Computed values

Within MACE-MPA-0 (machine-learned potential), CrMo3C2N2 (P-3m1) is found to have a VRH shear modulus G of 161.3 GPa, an isotropic Young's modulus in the Voigt–Reuss–Hill (VRH) scheme of 424.9 GPa, an elastic constant C11 of 598.4 GPa, an elastic constant C12 of 248.8 GPa, an elastic constant C13 of 270.6 GPa and an elastic constant C33 of 716.1 GPa.